Crystal, Space group, Case, Functional, Remark, Surface energy [J/m²]
SiTe₄O₄F₂₀(121) surface, I4̄, -, r2SCAN+rVV10, -, 0.09
Tl₈TiO₆(32̄1̄2) surface, R3̄, -, r2SCAN+rVV10, perhaps lowered by a distortion, 0.32
LISe(111) surface, P4̄m2, -, r2SCAN+rVV10, -, 0.61
RuIrSiP(100) surface, P2₁/c, -, r²SCAN, -, 1.34
K₅(CN₂)₂Br(001) surface, I4/mmm, -, r2SCAN+rVV10, may be polar, 0.99
AgAu2, P2/m, (001) surface, r²SCAN, -, 0.83
Ni₃Ga₂Ge(0001) surface, P6₃/mmc, "another cut, no spin", r²SCAN, -, 1.57
lanthanum monoxide(010) surface, Cmcm, -, r2SCAN+rVV10, -, 0.29
W4ReB2P, I4/mcm, (111) surface, r²SCAN, -, 2.20
CaMg₂Pt(001) surface, Pnma, -, r²SCAN, -, 0.84
chromium orthoniobate(100) surface, I4₁md, -, r²SCAN, -, 0.94
GdIn₇Se₂₀(101̄) surface, P1, -, r2SCAN+rVV10, -, 0.20
Cu2CdGe3S8, R-3m, (10-17) surface, r²SCAN, -, 0.41
germanium(II) sulfide(202̄1) surface, P6₃mc, -, r2SCAN+rVV10, may be polar, 0.30
Na₂Zn₃O₂Se₂(201̄) surface, C2/c, -, r²SCAN, -, 0.43
TiNb₂S₆(0001) surface, P6₃/mcm, -, vdW-DF3-opt2, -, 0.23
YThSi₂(010) surface, P2₁/m, -, r²SCAN, -, 1.15
Zr₄C₂ON(0001) surface, R3̄m, -, r²SCAN, -, 1.30
Zr₃Ir₃GaSi₂(112̄0) surface, P6̄2m, -, PBEsol, -, 2.35
Hg₃Cd₈MoAsTe₈Se₃(011) surface, P1, -, r2SCAN+rVV10, -, 0.34
LaY₃N₄(110) surface, Pmn2₁, -, r²SCAN, -, 1.11
Ni₄Al₃Ge(321) surface, Im3̄m, no spin, r²SCAN, -, 1.61
Gd₂Pd₂O₇ pyrochlore(331) surface, -, -, r²SCAN, may be polar, 1.64
RbTl₂I₃(101̄1) surface, P3̄m1, another cut, r²SCAN, -, 0.22
Y2Zn4ThO4S5, P-4m2, (001) surface, r²SCAN, -, 0.76
ordered In₁.₅Ga₀.₅S₃(001) surface, I4₁/amd, -, r²SCAN, -, 0.26
La3BC2N, Cmcm, (010) surface, r²SCAN, -, 0.80
AgZnAsO₄(0001) surface, P6₃, -, r²SCAN, may be polar, 0.55
Hf₃Ni₃Sb₄(110) surface, I4̄3d, "another cut, no spin", r²SCAN, may be polar, 1.46
K₃Sc₄Te₈(101̄1) surface, P6₃/mmc, -, r2SCAN+rVV10, -, 0.46
α-silver vanadium trioxide(110) surface, -, -, r²SCAN, -, 0.42
MgAl₃SnN₅(101) surface, P2₁, -, r²SCAN, may be polar, 2.04